| formula | space group | system | theory | remark | result |
|---|---|---|---|---|---|
| Y2ZrAs3(110) | I4/mmm | 11.2 Å slab | r2SCAN+SOC | doubtful: it includes the strain energy of another functional's geometry | specific surface energy 0.7 J m-2 |
| MgAl2O4 spinel | Fd-3m | - | TPSSh | - | calculated maximum bandgap in the neighbourhood of the Fermi energy 6.509 eV; calculated energy gap between occupied and unoccupied states 6.509 eV |
| NaScAs2O7 | C2 | - | DFT (LDA) | doubtful: it includes the strain energy of another functional's geometry | ΔEf -2.1 eV per atom |
| RhSn4(110) | I4_1/acd | 6.6 Å slab | hybrid DFT (HSE06) | doubtful: it includes the strain energy of another functional's geometry | specific surface energy 0.8 J m-2 |